- gas-phase dissociative electron attachment e⁻ + IrCp(PF3) → Ir(PF3) + Cp⁻: B2GP-PLYP-D3(BJ)//ωB97X-D3(BJ) (remark: not checked against measurements; a ground state's spin is unsure) thermodynamic energy threshold E$_{thr}$ at 0 K 1.48 eV
- gas-phase ion-pair dissociation e⁻ + SiClI$_3$ → SiClI$_2$⁺ + I⁻ + e⁻: CCSD(T)//ωB97X-D3(BJ) (remark: not checked against measurements) thermodynamic energy threshold E$_{thr}$ at 0 K 7.26 eV
- dissociative ionization of gaseous Ge(SiH$_3$)$_3$ to Ge(SiH$_3$)$_2$⁺ + SiH$_3$ + 2e⁻ by electron impact: r2SCAN-D4//ωB97X-D3(BJ) (remark: not checked against measurements) thermodynamic energy threshold E$_{thr}$ at 0 K 10.15 eV
- gas-phase ion-pair dissociation e⁻ + SnCl$_2$(OH)$_2$ → SnCl(OH)$_2$⁺ + Cl⁻ + e⁻: ωB97M-V//ωB97X-D3(BJ) (remark: not checked against measurements) thermodynamic energy threshold E$_{thr}$ at 0 K 8.36 eV
- gas-phase dissociative ionization e⁻ + SnMe(OMe)2 → SnMe(OMe) + OCH3⁺ (rearranged) + 2 e⁻: r2SCAN-D4//ωB97X-D3(BJ) (remark: not checked against measurements) thermodynamic energy threshold E$_{thr}$ at 0 K 9.26 eV
- dissociative ionization of gaseous Mo(O)H$_2$ into Mo(O)H + H⁺ + 2 e⁻ by electron impact: ωB97M-V//ωB97X-D3(BJ) (remark: not checked against measurements) thermodynamic energy threshold E$_{thr}$ at 0 K 16.43 eV
- electron attachment to an isolated Fe(PF$_3$)$_3$ molecule with dissociation into neutral Fe(PF$_3$)$_2$ and the PF$_3$⁻ anion: ωB97M-V//ωB97X-D3(BJ) (remark: not checked against measurements) thermodynamic energy threshold E$_{thr}$ at 0 K 1.85 eV
- the gas-phase dissociative ionization e⁻ + V(O)H → VH⁺ + O + 2 e⁻: ωB97M-V//ωB97X-D3(BJ) (remark: not checked against measurements; unsure, as CCSD(T) disagrees) thermodynamic energy threshold E$_{thr}$ at 0 K 13.10 eV
- gas-phase dissociative electron attachment e⁻ + SiCl3(NEt2) → SiCl2(NEt2) + Cl⁻: r2SCAN-D4//ωB97X-D3(BJ) (remark: not checked against measurements) thermodynamic energy threshold E$_{thr}$ at 0 K 1.03 eV
- gas-phase dissociative electron attachment e⁻ + AlH2(SiMe3) → AlH(SiMe3)⁻ + H: CCSD(T)//ωB97X-D3(BJ) (remark: not checked against measurements) thermodynamic energy threshold E$_{thr}$ at 0 K 2.18 eV
- the gas-phase dissociative electron attachment e⁻ + ZnCl(NMe2) → ZnCl + NMe2⁻: PBE0-D3(BJ)//ωB97X-D3(BJ) (remark: not checked against measurements) thermodynamic energy threshold E$_{thr}$ at 0 K 2.27 eV
- gas-phase ion-pair formation e⁻ + SiMe2(NCO) → SiMe2⁺ + NCO⁻ + e⁻: CCSD(T)//ωB97X-D3(BJ) (remark: not checked against measurements) thermodynamic energy threshold E$_{thr}$ at 0 K 8.32 eV
- gas-phase dissociative ionization e⁻ + SiCl(OMe)3 → SiCl(OMe)2⁺ + OCH3 + 2 e⁻: B2GP-PLYP-D3(BJ)//ωB97X-D3(BJ) (remark: not checked against measurements) thermodynamic energy threshold E$_{thr}$ at 0 K 11.82 eV
- gas-phase dissociative electron attachment e⁻ + Ir(iPr-amd)(CO) → Ir(CO)⁻ + iPr-amd, iPr-amd: N,N'-diisopropylacetamidinato: PBE0-D3(BJ)//ωB97X-D3(BJ) (remark: not checked against measurements) thermodynamic energy threshold E$_{thr}$ at 0 K 2.47 eV
- gas-phase dissociative ionization e⁻ + TiF4(NCMe) → TiF4⁺ + MeCN + 2 e⁻, NCMe: acetonitrile: r2SCAN-D4//ωB97X-D3(BJ) (remark: not checked against measurements) thermodynamic energy threshold E$_{thr}$ at 0 K 14.85 eV
- gas-phase electron-impact dissociative ionization e + NH$_2$OH → HONH⁺ + H + 2e, parent molecule: hydroxylamine: B2GP-PLYP-D3(BJ)//ωB97X-D3(BJ) (remark: this method's mean absolute error is over its lab check's limit) thermodynamic energy threshold E$_{thr}$ at 0 K 13.05 eV